First-principles data

crystal  symmetry  case  experiment  theory  remark  result
InCu7O4  P2/m  -  -  r²SCAN  doubtful  hole effective mass m_h* harmonically averaged over directions 0.972 m0
FeV  Cmmm  -  FeV (Pm-3m): ordered moment = 0.9 μB (for Fe, ordered alloy, sublattice average, slight atomic disorder, neutron diffraction)  GGA-PBEsol  -  density of states within about 0.4 eV of the Fermi energy 0.943 states/eV per atom; highest spin magnetic moment among all atomic sites 1.502 Bohr magnetons
alpha-Zn3P2  P4_2/nmc  biaxial ε_∥ = +1.6%, (001) plane  -  GGA-PBE  -  strain perpendicular to the (001) plane -1.627 %
NbZr3N4  Cmmm  +3.38% [001]/[010] shear strain  -  GGA-PBEsol  -  density of states within about 0.2 eV of the Fermi energy 0.376 states/eV per atom; strain-induced change in total energy 5.026 meV/atom; shearing stress 4.156 GPa